DD-PBE0 on HSE06 geometries gives Mn on Al's site in wurtzite AlN (P63mc) (charge 0, spin 2, about C3v symmetry, nucleus: N with 1 Mn at 1.91 Å and 3 Al at 1.91 Å, 1.91 Å from the atom with the most spin) an isotropic part of the nitrogen-14 hyperfine tensor of -3.29 MHz, a ¹⁴N dipolar HFCC A$_{dip}$ (A∥ = A$_{iso}$ + 2A_dip) of -1.84 MHz, a quadrupolar coupling constant C$_{Q}$ for nitrogen-14 of 1.84 MHz and a site spin magnetisation (Voronoi-cell integration) of -0.074 electrons.
HSE predicts that the silicon-cadmium pair (SiGa–CdGa) in wurtzite GaN (charge +1, spin 1/2, about C1 symmetry, nucleus: N with 3 Ga at 1.90 to 1.93 Å and 1 Cd at 2.13 Å, 3.53 Å from the atom with the most spin) has an isotropic part of the nitrogen-14 hyperfine tensor of 2.62 MHz, a ¹⁴N dipolar HFCC A$_{dip}$ (A∥ = A$_{iso}$ + 2A_dip) of 3.92 MHz, a quadrupolar coupling constant C$_{Q}$ for nitrogen-14 of 0.58 MHz, an EFG asymmetry parameter η of 0.62, a site spin magnetisation (Voronoi-cell integration) of 0.074 electrons and an atomic s spin population ρ$_{s}$ (PAW sphere) of 0.002 electrons.